MgSiO₃ (space group R32), P = 4 GPa by evGW0@r2SCAN → calculated minimum direct energy gap 9.110 eV [observed: MgSiO3 (enstatite, Pbca) at ambient pressure: band gap 8.8 eV (300 K, normal-incidence specular reflectance)]
NbTiSSe3 (space group P3m1) by HSE06+D3(BJ) → wavenumber of the lowest-lying optical phonon at the Brillouin zone centre (negative if imaginary) 31.13 cm⁻¹
NbNiB₄ (space group Cmmm), lattice fixed to that of ZrNiB₄ by HSE06 → calculated bandgap energy 0.0 eV
TiIr (space group Cmmm), -0.75% biaxial strain in the (001) plane by MS2 → density of states N(E) averaged over approximately EF ± 0.2 eV 0.651 states/eV per atom, mean magnitude of the group velocity on the Fermi surface 3.680 10⁵ m/s